First-principles data

r²SCAN run on AuCo2Y6 [Immm] finished: DOS(E_F) (with SOC) = 0.87 per eV per atom
r²SCAN run on SnRh3Ba3 [Cmcm] finished: DOS(E_F) (with SOC) = 0.61 per eV per atom